Calculated properties

crystal; case; method; remark; ⁴³Ca Fermi contact coupling [MHz]; anisotropic ⁴³Ca hyperfine constant b (A∥ = a + 2b) [MHz]
α-aluminum oxide; Ca-Zr pair (Ca_Al–Zr_Al), charge +2, spin 1, about C1 symmetry, nucleus: Ca with 6 O at 2.06 to 2.37 Å, part of the defect, 4.08 Å from the atom with the most spin; HSE; the isotropic part lacks core polarization; -12.8; -1.79